| Compound | Symmetry | Case | Theory | Remark | Result |
|---|---|---|---|---|---|
| P63mc 4H-SiC with 1.56% substitution of C by P (7.6×10²⁰ cm⁻³) | - | periodic array of neutral dopants, site beside 4 Si (hexagonal), at the undoped r2SCAN lattice, site symmetry 3m, no spin-orbit coupling | HSE06 on r2SCAN geometries | not checked against measurements; another form is close in energy, and other methods may prefer it | Fermi level referenced to the CBM in the charged, jellium-compensated undoped cell with as many conduction electrons 0.291 eV |
| GaN | - | P_N–F_i complex, charge 0, spin 1/2, about Cs symmetry, nucleus: Ga with 3 N at 1.94 Å and 1 P at 2.25 Å, 2.25 Å from the atom with the most spin, mean of 2 alike | PBEsol on HSE06 geometries | this charge is never the stable one | ⁶⁹Ga quadrupolar coupling constant CQ 8.20 MHz; Voronoi spin population of the atom 0.007 electrons |
| (Y, V) co-doped rutile TiO2 with 1 Y and 1 V on Ti sites in 8 formula units | - | lowest arrangement found, stress-free, space group Cm, the ideal rutile cell's axes a ≤ b | DFT (LDA) | the same calculation in PBEsol on the r2SCAN+rVV10 structure missed its lab check; functionals give different forms of the rutile cell | optical dielectric constant ε_opt (E ∥ a) 6.46; ε∞ (E ∥ b) 6.46; high-frequency dielectric constant along c 7.23 |
| amorphous MgSiO3 with one added Mg atom | - | charge 0, mean over cells' lowest sites | DFT-r2SCAN | not checked against measurements; a learned potential made the glass | heat of solution relative to bulk Mg -0.39 eV; solution energy (atomic Mg reference) -2.10 eV |
| Sc in place of Hf at the 180° domain wall on (100) in polar orthorhombic (Pca21) Hf0.5Zr0.5O2 | - | with the tetragonal pattern reversed and the polar layers in register, cations ordered in planes that alternate along c, charge -1, defect at (0, 0, 0) of the non-polar parent's cell, one defect per 51 Å² of wall, wall moving with oxygen crossing the cation plane | r2SCAN+rVV10 | not checked against measurements | domain-wall motion barrier without the defect, for the same wall area 0.112 eV |
| tetragonal CuAl2 | I4/mcm | free-standing wire, 0.96 nm across and running along [001],, 24 atoms per repeat, as Al16Cu8 | DFT-r2SCAN | not checked against measurements; partly reconstructed from the ideal cut | per-atom excess energy E_exc vs. bulk (0 K) 0.516 eV per atom; excess energy normalized by the nominal surface area at 0 K 1.38 J/m2 |
| InGaZnO4 (R3m) with Tl on 25% of the Ga sites (3.1×10²¹ cm⁻³) | - | crystal with Ga and Zn in separate layers, periodic array of neutral dopants, at the undoped r2SCAN lattice, no spin-orbit coupling | LAK on r2SCAN geometries | not checked against measurements | CB velocity ratio (doped/undoped, corrected for zone folding, at the EF expected for 1 e⁻ per dopant) 0.88; Bloch spectral weight of the unfolded CB where EF would lie if each dopant donated one electron 69 %; thallium admixture in the conduction band at the level reached if each dopant gave one electron 27 %; contribution of the replaced host atom to the conduction band before doping, at the Fermi level for one electron per dopant 4.5 % |
| gaseous MoCpMe2 | - | name: (cyclopentadienyl)dimethylmolybdenum | ωB97M-V//ωB97X-D3(BJ) | a ground state's spin is unsure | proportion of Mo 4d character in the vertically ionised molecular orbital 69 %; proportion of C 2p character in the vertically ionised molecular orbital 20 %; proportion of H 1s character in the vertically ionised molecular orbital 5 %; RMS radius of the vertically ionized orbital 1.6 angstrom |